NbMo7AsSe (P4mm) by r2SCAN+D4 → magnetization M 0.00 μB/atom
CuMgHg2GaTe5 (C2, No. 5) by r2SCAN → magnetization M 0.00 μB/atom
LiVO3 (P2_1, No. 4) by r2SCAN → magnetization M 0.00 μB/atom
Ba2CaO3 (P-3m1) by r2SCAN → magnetization M 0.00 μB/atom